Calculated properties

* copper (Cu) in No. 225, cleavage along a (111) plane doped with S at Cu sites, Γ_S = 6.03 nm⁻² (1 per 3 primitive 2D cells), cell charge q = 0, cut between atomic planes spaced by 2.06 Å, post-cleavage state with S on the geometry-optimized surface: DFT (r2SCAN) work function Φ (of the face with S) 5.20 eV
* amorphous SiO2 (low density), one NO molecule: r²SCAN+rVV10 (remark: not checked against measurements; the glass is a bond-switching model; the search can miss sites where the gas takes an electron or reacts; in some cells what the saddle joins is unconfirmed, or the top is approximate, as no saddle converged) median permeation activation energy E_P (5 cells, maximum along the most favorable pathway through the glass, measured from the free gas) -0.18 eV, E_top − E_gas for permeation, ZPE included (highest point of the easiest path through the glass above the free-gas level, 5-cell median) -0.17 eV, activation energy for diffusion, from the most stable site to the top of the easiest path through the glass (median of 5 cells) 0.14 eV, activation energy for diffusion with ZPE correction (peak of the most favourable route through the glass, measured from the lowest-energy site, median across 5 cells) 0.15 eV
* hydrogen interstitial (H_i) in amorphous In-Sb oxide with In:Sb = 5:1, q = -1, d(H–In) = 1.79 Å, 2.33 Å, d_min(H···O) = 2.40 Å: DFT (r2SCAN) (remark: a learned potential made the glass; this method's wavenumbers just missed their lab check) highest harmonic vibrational frequency of H 1548 1/cm, Bader atomic charge of H -0.40 e
* clean NiSi(010) surface (indexed in Pnma with b as the shortest axis), C atom (bonded to H and 2 C, and to Ni of the surface) of intact adsorbed pyrrole, adsorbed at a surface density of 0.89 × 10¹⁴ per cm²: PBEsol ΔSCF on r²SCAN+rVV10 geometries (remark: not checked against measurements; the thin slab distorts; the surface is metastable, as it has a lower form) core-level C 1s binding-energy shift (relative to C bonded to H and 2 C in gaseous pyrrole, after adding the adsorbate-free surface's work function) -0.54 eV
* β-Si3N4(0001) with 6.0 NH2 and 6.0 NH per nm², after adding 5.3 HCl per nm², one impact of a neutral 50 eV Ar atom, incident along the normal, aimed at a point 0.1 Å from the highest Si atom, on a line that passes 1.22 Å from H 4.1 Å above the top and 0.33 Å from H 3.1 Å above the top, slab at 0 K, depths below the host's highest atom, negative above it: r²SCAN molecular dynamics (remark: one trajectory, not a mean) distance of the incident particle from the nearest target atom 24.3 fs into the simulation 1.98 Å, distance of the incident particle from the nearest target atom 30.1 fs into the simulation 2.08 Å, distance of the incident particle from the nearest target atom 63.2 fs into the simulation 2.01 Å, distance of the incident particle from the nearest target atom 150.1 fs into the simulation 2.15 Å, distance of the incident particle from the nearest target atom 273 fs into the simulation 2.36 Å, distance of the incident particle from the nearest target atom 379.4 fs into the simulation 3.40 Å
* hydroxylated monoclinic HfO2(-111), with 2.3 terminal OH and 2.3 bridging OH per nm², reaction O-H* + AsCl3 → O-AsCl2* + HCl (first ligand exchange), 1.31 nm² supercell: transition-state theory on r²SCAN+rVV10 (remark: this method missed its lab check on barriers; the products lie above the transition state; the reference surface relaxed to a lower form; the surface rearranged as it relaxed) log10(k_f/s⁻¹) at 100 °C starting from the adsorbed pre-reaction complex 7.5, log10(k_f/s⁻¹) at 200 °C starting from the adsorbed pre-reaction complex 8.6, log10(k_f/s⁻¹) at 300 °C starting from the adsorbed pre-reaction complex 9.2, log10(k_f/s⁻¹) at 400 °C starting from the adsorbed pre-reaction complex 9.7
* the reaction cyclo[C(CC)CHCHCHCH]* → CHCHCHCHCCC* on Mo(110) precovered with 10.7 O per nm², 1.12 nm² cell: harmonic transition-state theory on rev-vdW-DF2 (remark: this method missed its lab check on clean surfaces' barriers; the layer rearranges into a higher form than its reference, and a lower one may exist; the layer has a lower arrangement that the search missed; the barrier may be far too high, as the path may not begin at the reactant's lowest pose) log10 of the forward rate constant in s⁻¹ at 200 °C -1.3, log10 of the forward rate constant in s⁻¹ at 300 °C 1.3, log10 of the forward rate constant in s⁻¹ at 400 °C 3.1, log₁₀ of the backward rate constant k_b (s⁻¹) at 300 °C 5.5
* tungsten disilicide (WSi2) in No. 139, B dopant on a Si site (B_Si): DFT-PBEsol (remark: not checked against measurements) E_f − E_f,min for B sites, Si-rich limit bounded by zero native defect formation energy 0.42 eV
* thermal (non-plasma) ALD of MoSi2 on the Mo/Si-terminated tetragonal MoSi2(110) surface, MoOCl4 first, then SiH2I2, doses: 10 Pa for 2 s then 100 Pa for 10 s, with 5 s purges: a mean-field microkinetic model on RPBE//rev-vdW-DF2 (worse than guessing on published processes) (remark: this model missed its lab check; some by-products' volatility is assumed; etching; that may be false, as this functional puts deposition too far uphill; the amount may depend on the film's assumed reach; etching may be this functional's error) net number of Mo atoms deposited per unit area per cycle at 300 °C -0.22 atoms/nm², net number of Si atoms deposited per unit area per cycle at 300 °C -0.43 atoms/nm², net number of Mo atoms deposited per unit area per cycle at 400 °C -1.9 atoms/nm², net number of Si atoms deposited per unit area per cycle at 400 °C -3.9 atoms/nm²
* bare Ni(100), etch step CF4(g) → CF3 (on 3 Ni) + F (on 2 Ni) (CF4 breaking its C-F bond), 0.96 nm² cell: r²SCAN+rVV10 (remark: not checked against measurements) reactant adsorption energy before reaction (negative means binding) -0.22 eV, reaction energy relative to the separated reactants -1.33 eV
* ordered Mg0.5Zn0.5Se in No. 115, B dopant on a Mg site (B_Mg), ordered phase of the alloy: r²SCAN+rVV10 with HSE06 band edges (remark: a charge may not be stable; the host's gap may be too narrow; this method missed its lab check) (+/-) level relative to the valence band maximum 2.88 eV, (+/-) level's depth below the conduction band minimum 0.07 eV
* amorphous Ga-Zn-O with Ga:Zn = 1:1, Ga atom (bonded to 4 O; 2.81 Å from the defect) at an O vacancy (charge 0; the missing O was bonded to 2 Ga and 1 Zn; nearest metals Ga at 1.6 Å, Zn at 1.7 Å, Ga at 2.8 Å, Zn at 3.0 Å and Ga at 3.2 Å): LAK on r²SCAN geometries (remark: such values missed their lab check; a learned potential made the glass; the sign means little, as η is near 1) ⁷¹Ga QCC (C_Q) 26.7 MHz
* the sublimation In2(dmae)2(Me)4(s) → In2(dmae)2(Me)4(g), molecular crystal, space group Pna21: rev-vdW-DF2 (remark: this method missed its lab check on differences between like compounds; probably too high, as the crystal has no thermal expansion or disorder) solid-to-vapor entropy change at 1 bar and 298 K 249 J/(mol K)
* polar orthorhombic (Pca21) ZrO2 with 12.5% Ce on the cation sites, the dopants filling adjacent cation planes in turn, normal to the a axis, unstrained Zr28Ce4O64 supercell: DFT (LDA) (remark: not checked against measurements) isotropic aggregate bulk modulus, (K_V + K_R)/2 213 GPa, G_VRH 100 GPa
* amorphous indium gallium zinc oxide with an atomic ratio of In:Ga:Zn = 1:2:1, O atom (bonded to 3 Ga; 1.65 Å from the defect) at interstitial H (charge +1; as a hydroxyl; nearest metals Ga at 2.3 Å, In at 2.6 Å, Ga at 2.8 Å, Ga at 2.8 Å and Ga at 2.9 Å): LAK on r²SCAN geometries (remark: such values missed their lab check; a learned potential made the glass) ¹⁷O C_Q 2.77 MHz
* anatase TiO2 with 2 Nd for Ti and 1 O vacancy in 16 formula units, lowest arrangement found, stress-free: DFT (LDA) (remark: the same calculation in r2SCAN+rVV10 missed its lab check; the rutile cell is partly reconstructed; the rutile cell can't hold a distortion that may lower it; the anatase cell is partly reconstructed; these methods wrongly put other TiO2 phases below rutile) E − E_rutile -50.2 meV per formula unit